## rhombohedral LaAlO3 (R-3c), Sc on Al's site, charge 0
DFT (r2SCAN) results
remark: such values missed their lab check, which had only other elements
mean initial-state La 3d binding energy shift of 8 atoms at 3.3 Å from the defect centre, relative to the pristine crystal: 0.03 eV
mean initial-state Al 2p binding energy shift of 6 atoms at 3.8 Å from the defect centre, relative to the pristine crystal: -0.14 eV